Computed values

- monoclinic HfO2, Ti_Hf, M_tot = 1 μ_B at q = -1, M_tot = 2 μ_B at q = -2: HISS offset ΔQ of the potential energy curve minima for charge states -1 and -2 1.46 amu^½ Å, maximum displacement of any atom between the q = -1 and q = -2 geometries 0.12 Å
- beta-Si3N4 (P63/m), Pd on Si's site, net spin 1 μB at charge -3 and 0 μB at charge -4: DD-r2SCAN (remark: an unsure charge correction) offset ΔQ of the potential energy curve minima for charge states -3 and -4 5.02 amu^½ Å, maximum displacement of any atom between the q = -3 and q = -4 geometries 0.41 Å